Calculated properties

ZrTiO4 [Pmn21], -1.5% biaxial strain in the (001) plane, other dimensions held by rigid-ion Morse (force field) => energy relative to the unstrained cell 9.380 meV/atom, mean in-plane stress, positive in tension -8.905 GPa
Bi1 Sb1 Se1 Te2 [C2/m, #12], +1.5% biaxial strain in the (100) plane by PBE+D3(BJ) => energy relative to the unstrained cell 2.882 meV/atom, mean in-plane stress, positive in tension 1.061 GPa